Simulation summary

At the r²SCAN level, RhSi (space group Pnma) shows an elastic compliance S22 at 0 K of 6.84 1/TPa, an elastic compliance S12 at 0 K of -0.99 1/TPa and an elastic compliance S23 at 0 K of -2.76 1/TPa.